Computed values

Compound	Symmetry	Case	Theory	Remark	Result
germanium-I	-	substitutional Sb impurity paired with a Ge vacancy, most favourable atomic arrangement for each defect charge	HSE06	the spin is unsure	(-/0) charge transition level above the VBM 0.18 eV; pressure derivative of the (0/-1) level position above the valence-band maximum 3 meV/GPa; pressure coefficient of the depth of the (0/-1) charge transition level below the conduction band edge 48 meV/GPa
alpha-quartz SiO2	P3221	As on Si's site next to a vacancy of Si, in its lowest form at each charge	r²SCAN	depends on the cell's size; not checked against measurements	(0/+) charge transition level above the VBM 1.74 eV; pressure derivative of the (+1/0) level position above the valence-band maximum 18 meV/GPa; pressure coefficient of the depth of the (+1/0) charge transition level below the conduction band edge 75 meV/GPa
ordered In₀.₂₅Al₀.₇₅P	P-43m, cubic	Cl at the P position, ordered alloy	HSE06	the host's gap may be too narrow	(0/2+) charge transition level above the VBM 1.67 eV; (0/2+) charge transition level below the CBM 0.74 eV
ordered Mg₀.₇₅Cd₀.₂₅Te	P-43m, cubic	Cr interstitial defect, ordered alloy	r2SCAN+rVV10 with HSE06 band edges	a lower state may be missing; spin-orbit coupling matters here, and is left out; less sure for a partly filled d or f shell; the host's gap may be too narrow	(+/2+) charge transition level above the VBM 0.40 eV; (+/2+) charge transition level below the CBM 2.35 eV; (0/+) charge transition level above the VBM 2.71 eV; (0/+) charge transition level below the CBM 0.04 eV
wurtzite gallium nitride	P6₃mc, hexagonal	Mn at the Ga position paired with a F interstitial defect, most favourable atomic arrangement for each defect charge	r²SCAN	not checked against measurements	(0/+) charge transition level above the VBM 0.43 eV; pressure derivative of the (+1/0) level position above the valence-band maximum 4 meV/GPa; pressure coefficient of the depth of the (+1/0) charge transition level below the conduction band edge 32 meV/GPa
orthorhombic tantalum(V) nitride	-	Rh at the Ta position, 8f position, CN = 6 (N), average neighbour distance 2.09 Å	DD-RSH-CAM	less sure for a partly filled d or f shell; a charge may not be stable; an unsure finite-size correction	(4+/5+) charge transition level above the VBM 0.24 eV; (4+/5+) charge transition level below the CBM 2.07 eV
monoclinic zirconia	-	Ba at the Zr position, net spin moment: 2 μB for charge +2, 1 μB for charge +1	DD-r2SCAN	the same atoms are lower as another defect; the host itself traps this carrier about as well	(+/2+) charge transition level above the VBM 0.96 eV; (+/2+) charge transition level below the CBM 5.05 eV
Fe-for-Pd substitution in suspended single-layer penta-PdSe₂	-	-	dielectric-dependent range-separated hybrid r2SCAN	such values missed their lab check	(0/+) charge transition level above the VBM 0.68 eV; (0/+) charge transition level below the CBM 2.12 eV; Fermi-level position of the +1/0 charge-state transition, with the vacuum level as zero -5.62 eV; (-/0) charge transition level above the VBM 2.33 eV; (-/0) charge transition level below the CBM 0.47 eV; Fermi-level position of the 0/-1 charge-state transition, with the vacuum level as zero -3.97 eV
ordered Ga₀.₂₅Al₀.₇₅P	P-43m, cubic	Ru at the Al position, ordered alloy	HSE06	less sure for a partly filled d or f shell	(0/+) charge transition level above the VBM 1.05 eV; (0/+) charge transition level below the CBM 1.26 eV; (-/0) charge transition level above the VBM 1.73 eV; (-/0) charge transition level below the CBM 0.57 eV
sphalerite zinc selenide	-	Zn vacancy paired with a Zn vacancy, most favourable atomic arrangement for each defect charge	DD-r2SCAN	the pair may not be bound; not checked against measurements	(3-/2-) charge transition level above the VBM 1.54 eV; pressure derivative of the (-2/-3) level position above the valence-band maximum -33 meV/GPa; pressure coefficient of the depth of the (-2/-3) charge transition level below the conduction band edge 103 meV/GPa
rutile SnO2	P42/mnm	Pd on Sn's site, net spin 0 μB at charge 0 and 1 μB at charge -1	HSE06	-	(-/0) charge transition level above the VBM 2.80 eV; (-/0) charge transition level below the CBM 0.06 eV
amorphous silicon oxycarbide with 9% C and without H, containing one interstitial Sn atom	-	ensemble mean over amorphous models, lowest-energy site in each	r²SCAN	not checked against measurements; the glass is a bond-switching model	(0/2+) charge transition level above the VBM 2.05 eV
cubic SrTiO3	Pm-3m	Pt on Sr's site	HSE06	not converged with the cell's size; spin-orbit coupling matters here, and is left out; less sure for a partly filled d or f shell; a charge may not be stable; an unsure finite-size correction; the carriers may be the host's own; the host's gap is unsure	(5+/6+) charge transition level above the VBM 0.05 eV; (5+/6+) charge transition level below the CBM 3.28 eV
added Ti atom in a-LaAlO₃	-	ensemble mean over amorphous models, lowest-energy site in each	r²SCAN	not checked against measurements; a learned potential made the glass; charge or spin leaves the guest in some cells; inside a band	(0/+) charge transition level above the VBM 4.31 eV
zircon-type ZrSiO₄	-	La at the Zr position paired with Y at the Zr position, most favourable atomic arrangement for each defect charge	HSE06	not checked against measurements	(0/+) charge transition level above the VBM 0.25 eV; pressure derivative of the (+1/0) level position above the valence-band maximum -3 meV/GPa; pressure coefficient of the depth of the (+1/0) charge transition level below the conduction band edge 30 meV/GPa
fluorite calcium fluoride	-	Pt interstitial defect	G0W0@r2SCAN + r2SCAN relaxation energies	a lower state may be missing; the guest may have taken a host atom's site; spin-orbit coupling matters here, and is left out; less sure for a partly filled d or f shell; an unsure finite-size correction; the carriers may be the host's own; a charge may not be stable; the host's gap may be too narrow; not converged with the cell's size; not checked against measurements	(3+/4+) charge transition level above the VBM 2.79 eV
4H-silicon carbide	-	As at the Si position paired with Mg at the Si position, most favourable atomic arrangement for each defect charge	r²SCAN	not checked against measurements	(-/0) charge transition level above the VBM 0.58 eV; pressure derivative of the (0/-1) level position above the valence-band maximum 1 meV/GPa; pressure coefficient of the depth of the (0/-1) charge transition level below the conduction band edge 1 meV/GPa
zinc-blende ZnS	F-43m, cubic	S on the Zn site, most favourable atomic arrangement for each defect charge	DD-r2SCAN	not checked against measurements	(-/0) charge transition level above the VBM 2.10 eV; pressure derivative of the (0/-1) level position above the valence-band maximum 8 meV/GPa; pressure coefficient of the depth of the (0/-1) charge transition level below the conduction band edge 54 meV/GPa
wurtzite aluminum nitride	-	C at the N position paired with Y at the Al position, most favourable atomic arrangement for each defect charge	DD-r2SCAN	the pair may not be bound; not checked against measurements	(-/0) charge transition level above the VBM 3.08 eV; pressure derivative of the (0/-1) level position above the valence-band maximum 5 meV/GPa; pressure coefficient of the depth of the (0/-1) charge transition level below the conduction band edge 39 meV/GPa
ordered AlSb₀.₅As₀.₅	P-4m2, tetragonal	C at the Al position, ordered alloy	HSE06	spin-orbit coupling matters here, and is left out; this method missed its lab check	(0/+) charge transition level above the VBM 0.90 eV; (0/+) charge transition level below the CBM 0.44 eV; (-/0) charge transition level above the VBM 1.21 eV; (-/0) charge transition level below the CBM 0.13 eV
cubic yttrium oxide	-	P at the O position	DD-RSH-CAM	an unsure finite-size correction; the host's gap may be too wide; this method missed its lab check	(5+/7+) charge transition level above the VBM 2.37 eV; (5+/7+) charge transition level below the CBM 4.71 eV
rhombohedral yttrium oxyfluoride	R-3m, rhombohedral	As at the O position	r2SCAN with HSE06 band edges	the host's gap may be too narrow; this method missed its lab check	(+/3+) charge transition level above the VBM 3.00 eV; (+/3+) charge transition level below the CBM 3.64 eV
ZB indium phosphide	-	S at the P position paired with an In vacancy, most favourable atomic arrangement for each defect charge	HSE06	-	(2-/-) charge transition level above the VBM 0.70 eV; pressure derivative of the (-1/-2) level position above the valence-band maximum -32 meV/GPa; pressure coefficient of the depth of the (-1/-2) charge transition level below the conduction band edge 121 meV/GPa
ordered Mg₀.₁₂₅Zn₀.₈₇₅Se	F-43m, cubic	Bi at the Se position, site 16e of an ordered alloy, 4 Zn neighbours, ⟨d⟩ = 2.47 Å	r2SCAN with HSE06 band edges	spin-orbit coupling matters here, and is left out; a charge may not be stable; the host's gap may be too narrow; this method missed its lab check	(+/2+) charge transition level above the VBM 0.26 eV; (+/2+) charge transition level below the CBM 2.24 eV